| Compound | System | Functional | Remark | In 3d chemical shift in binding energy, referenced to the average of all In sites in the defect-free film [eV] |
|---|---|---|---|---|
| low-density a-InGaZnO4 (ρ = 5.53 g/cm³) | In atom (neighbours O at 2.04, 2.05, 2.06, 2.15 and 2.62 Å; nearest metal In at 3.15 Å; 2.63 Å from the defect) at interstitial H (charge +1; as a hydroxyl; nearest metals Zn at 2.3 Å, Ga at 2.5 Å, In at 2.6 Å, Zn at 2.8 Å and In at 2.9 Å) | r2SCAN ΔSCF | not checked against measurements; a learned potential made the glass; without the cell's charged background, about 0.2 eV higher per unit of positive charge | 0.63 |